Computed values

crystal  symmetry  method  formation enthalpy [eV per atom]
RhAg₃Cu₄  P2/m  SevenNet-0 (machine-learned potential)  0.2